* SiGe<sub>3</sub>C (space group Imm2): r2SCAN meta-GGA volume 17 Å³ per atom
* SnCl<sub>2</sub>F (space group I4/mmm): DFT (PBEsol) volume 29 Å³ per atom
* V<sub>5</sub>Te<sub>2</sub> (space group I4/mmm): rVV10 volume 18 Å³ per atom
* LuPt<sub>2</sub>Al<sub>2</sub> (space group P4/nmm): MS-B86bl volume 18 Å³ per atom